With r²SCAN, we obtain for the neutral K vacancy (VK) (site 1 of 2) in rhombohedral K4RuN6O12 in #148 (46-site supercell) a net μ_spin per cell of 1 Bohr magnetons and a maximum atom-resolved spin moment of 0.265 Bohr magnetons.
Calculations on the tetragonal Sc3Pt2In(101) surface in #123 (12.6 Å thick) with HSE06 (remark: doubtful: it includes the strain energy of another functional's geometry) yield a surface energy σ of 1.47 J/m^2.
With HSE06, we obtain for Cu2AlInO4 in P2/m a calculated bandgap of 2.53 eV.
With HSE06, we obtain for orthorhombic In8GaBi2 in #71 an electronic DOS in a window of about ±0.4 eV centered on the Fermi energy of 0.393 states/eV per atom.
With HISS, we obtain for the tetragonal ZrTaSi(100) surface in #129 (9.5 Å thick) (remark: doubtful: it includes the strain energy of another functional's geometry) a surface energy σ of 2.80 J/m^2.
Calculations on a Cl atom occupying a S lattice site (ClS) (site 2 of 5) in monoclinic Hf2Sn2S5Se3 in #6 (substitution level 1/10) with HSE06+D3(BJ) (remark: doubtful: it includes the strain energy of another functional's geometry) yield a substitutional energy of 0.20 eV.
Calculations on the monoclinic LaIn3Bi2(001) surface in #15 (9.2 Å thick) with r²SCAN yield an electronic DOS in a window of about ±0.2 eV centered on the Fermi energy of 0.342 states/eV per atom.
Calculations on rhombohedral Ti3CuAg2Al9 in #146 with r²SCAN yield an electronic DOS in a window of about ±0.4 eV centered on the Fermi energy of 0.562 states/eV per atom and an energy of mixing ΔE_mix (reference states: TiCuAl3 and TiAgAl3, both in space group P3m1) of 3.098 meV per atom.
With TM, we obtain for substitutional Si (SiPt) in cubic Pt in #225 (substitution level 1/27) an electronic DOS in a window of about ±0.4 eV centered on the Fermi energy of 1.327 states/eV per atom.
With HSE06, we obtain for the neutral O vacancy (VO) (next to 1 Sc and 1 Ti) in trigonal Ba3ScTi2O9 in #164 (30-site supercell) (remark: doubtful) a net μ_spin per cell of 0.000 Bohr magnetons.
Calculations on a Si atom occupying a Ga lattice site (SiGa) in tetragonal Sc3ZnGa2 in #123 (substitution level 1/8) with r²SCAN yield an a of 3.314 angstrom, a c lattice constant of 10.08 angstrom, an average of the 8 shortest interatomic distances from the doping site of 2.870 angstrom and a relative change in mean atomic volume of -0.542 %.
Calculations on the (11-20) surface of Cd3ZnS4 in R3m (6.0 Å film) with BEEF-vdW yield a calculated Eg (direct) of 1.888 eV.
Calculations on HfTa4Si3 in I4/mcm with GGA-PBEsol yield a bulk modulus of 205 GPa.
With r²SCAN, we obtain for the neutral N vacancy (VN) (next to 3 In and 1 Y) in tetragonal YIn6GaN8 in #111 (32-site supercell) a mean outward NN displacement Δr around the defect of -0.086 angstrom and a largest host-atom relaxation distance of 0.100 angstrom.
With PBEsol+DMFT, we obtain for the (10-10) surface of Fe2Ge in P-62m (11.4 Å film) a calculated bandgap of 0.00 eV.
Calculations on monoclinic Sr3Au4Al2 in #12 with M06-SX yield an electronic DOS in a window of about ±0.4 eV centered on the Fermi energy of 0.394 states/eV per atom.
Calculations on the monoclinic HfZrW2C4(010) surface in #12 (6.3 Å thick) with HSE12s yield a vacuum work function of 3.70 eV.
Calculations on orthorhombic Bi2SnO5 in #36 with GGA-PBEsol (remark: doubtful) yield a harmonic average of the effective mass of holes over crystal directions of 1.678 mₑ.
Calculations on Sb substituting for Ta (site 2 of 2) in Ta2W3S8Se2 in P1 (1 in 4) with r²SCAN (remark: doubtful: it includes the strain energy of another functional's geometry) yield a substitutional energy of 5.28 eV.
Calculations on O substituting for N in Ba2RhAgN in P4/mmm (1 in 6) with AM05 yield an electronic DOS in a window of about ±0.4 eV centered on the Fermi energy of 0.421 states/eV per atom.
Calculations on tetragonal Sc5CoNi4 in #123 with MACE-MPA-0 (machine-learned potential) yield a min. optical phonon freq. at Γ (imag. as negative) of 56.22 cm⁻¹.
Calculations on a freestanding sheet of rhombohedral ZrS2 in #166 (2-layer) with vdW-DF3-opt1 yield a cleaving energy of 0.29 J/m^2.
Calculations on a freestanding sheet of triclinic AgBSe2 in #2 (layer number N = 1) with HSE06+D3 yield a calculated bandgap of 2.52 eV.
Calculations on the tetragonal NaCuC2(110) surface in #123 (13.1 Å thick) with HISS yield a CBM depth below vacuum of 3.61 eV.
With rMS-RPBEl, we obtain for a freestanding sheet of monoclinic Nb2RhS6 in #12 (2-layer) an electronic DOS in a window of about ±0.2 eV centered on the Fermi energy of 0.253 states/eV per atom.
With r²SCAN, we obtain for trigonal CoAuAgSn2 in #156 an electronic DOS in a window of about ±0.2 eV centered on the Fermi energy of 0.348 states/eV per atom, a near-EF spin polarization of -21.64 % and a maximum atom-resolved spin moment of 0.558 Bohr magnetons.
With GGA-PBEsol, we obtain for the tetragonal Na4InBr5(100) surface in #87 (19.2 Å thick) a surface energy σ of 0.17 J/m^2.
Calculations on Pt substituting for Pd in Heusler ScPd2In in Fm-3m (1 in 16) with r²SCAN yield an a of 6.533 angstrom, an average of the 8 shortest interatomic distances from the doping site of 2.825 angstrom and a relative change in mean atomic volume of 0.038 %.
Calculations on the orthorhombic CaPdBi(100) surface in #62 (7.4 Å thick) with r²SCAN yield a mean nearest-neighbour (NN) spacing of 2.762 angstrom, a slab thickness between the outermost nuclei of 7.141 angstrom and a minimum distance between any two atoms of 2.709 angstrom.
With PET-MAD-S 1.6 (machine-learned potential), we obtain for a Ti atom occupying a Sc lattice site (TiSc) (8-fold site) in hexagonal Sc5Si3 in #193 (substitution level 1/30) a substitutional energy of 0.32 eV.
With r²SCAN+D3(BJ), we obtain for Ca4In3 in R-3 an electronic DOS in a window of about ±0.4 eV centered on the Fermi energy of 0.470 states/eV per atom.
With HSE06, we obtain for a Sb atom occupying a Ge lattice site (SbGe) in orthorhombic Si7C5Ge2 in #44 (substitution level 1/4) an electronic DOS in a window of about ±0.4 eV centered on the Fermi energy of 0.063 states/eV per atom.